According to r²SCAN, orthorhombic Mg5InGa2 [#44] has a λ at the reflectance dip of 660 nm and a reflectance at the dip of 79 %.